Simulation summary

At the HSE06+SOC level, holes in SrCaZr2O6 in Cmmm shows a 300 K Seebeck coefficient when doped to 1e+18 carriers per cubic centimeter of 605 μV K⁻¹, a 300 K Seebeck coefficient when doped to 1e+19 carriers per cubic centimeter of 409 μV K⁻¹, a 300 K Seebeck coefficient when doped to 1e+20 carriers per cubic centimeter of 227 μV K⁻¹ and a 300 K Seebeck coefficient when doped to 1e+21 carriers per cubic centimeter of 99 μV K⁻¹.

According to r²SCAN+SOC, electron transport in 2-manganese tetraphosphide (remark: The undoped crystal's own electrons and holes change the coefficient by 10 μV/K or more up to 10¹⁸ per cm³ at 600 K and up to 10¹⁹ at 900 K, and the second set's often at heavier doping and lower temperature too. Those values hang on the gap, and on giving electrons and holes the same relaxation time. r2SCAN usually makes a gap too narrow. HSE06 gives these bands a gap of 1.52 eV) has a 300 K Seebeck coefficient when doped to 1e+18 carriers per cubic centimeter of -574 μV K⁻¹, a 300 K Seebeck coefficient when doped to 1e+19 carriers per cubic centimeter of -378 μV K⁻¹, a 300 K Seebeck coefficient when doped to 1e+20 carriers per cubic centimeter of -206 μV K⁻¹ and a 300 K Seebeck coefficient when doped to 1e+21 carriers per cubic centimeter of -101 μV K⁻¹.